Crystal, Space group, System, Theory, Remark, Result, lab value
Zr₂GaC, R3̄m, -, mBEEF, -, density of states within about 0.4 eV of the Fermi energy 0.340 states/eV per atom, -
CaMg₂Au₂, I4/mmm, "Cd(Ca) defect, site fraction 1/5", r²SCAN, -, lattice parameter along the a axis 4.211 angstrom; lattice constant c 12.35 angstrom; mean distance between the dopant and its 8 nearest neighbours 3.235 angstrom; change in cell volume per atom -1.485 %, -
Y₄RhNi(010) surface, C2/c, 13.1 Å thick, r²SCAN, -, γ_surf 0.89 J/m², -
PtPd₆Au, P4/mmm, "Ir(Pt) defect, site fraction 1/4", HSEsol, -, density of states within about 0.4 eV of the Fermi energy 1.011 states/eV per atom, -
SrPSe₃, P2₁/c, "S(Se) defect (site 2 of 3), site fraction 1/24", PBEsol, -, ΔE_sub -0.28 eV, -
TiN3Cl3, P-1, "Te substituting for Cl (site 2 of 3), 1 in 12", HSE06+D3(BJ), -, calculated maximum bandgap in the neighbourhood of the Fermi energy 1.447 eV; calculated ε(lowest unoccupied) − ε(highest occupied) 1.447 eV; M_tot per cell 1 μ_B; largest atomic spin magnetic moment 0.607 μ_B, -
Na2TlPS4, I-42m, -, r²SCAN, -, lattice parameter along the a axis 7.042 angstrom; lattice constant c 8.054 angstrom, -
Ba₅Ag₃, Fmmm, -, HISS, -, density of states within about 0.4 eV of the Fermi energy 0.781 states/eV per atom, -
Ga3NPSb, P3m1, -, r²SCAN+SOC, -, formation energy -0.06 eV atom⁻¹, -
CsCNSe, Pnma, -, HSEsol, -, calculated E_gap 4.66 eV, -
Nb₂CN, P6̄m2, "Si(C) defect, site fraction 1/8", r²SCAN, -, ΔE_sub 4.10 eV, -
tantalum pentoxide, Pmmn, "Ge(O) defect (site 1 of 3), 2.5% Ge doping", HLE17, -, calculated maximum bandgap in the neighbourhood of the Fermi energy 0.997 eV; calculated ε(lowest unoccupied) − ε(highest occupied) 0.514 eV, Ta2O5 (phase not stated): band gap = 4.0 eV (n-type)
BaGe₃, I4/mmm, "Sr(Ba) defect (12-fold site), site fraction 1/8", vdW-DF2, -, density of states within about 0.4 eV of the Fermi energy 0.436 states/eV per atom, -
ordered PbSe₀.₄Te₀.₆(112̄0) surface, R3̄m, 6.7 Å thick, r²SCAN, -, CBM depth below vacuum 4.24 eV, -
Mg₅GaSn, P4/mmm, "Al(Ga) defect, site fraction 1/8", HSE06, doubtful, density of states within about 0.4 eV of the Fermi energy 0.234 states/eV per atom, -
Mg₂Ag₃In(101̄0) surface, P3̄m1, 16.2 Å thick, r²SCAN, -, average nearest-neighbor distance 2.809 angstrom; film thickness t from the outermost nuclear positions 14.37 angstrom; shortest interatomic contact 2.723 angstrom, -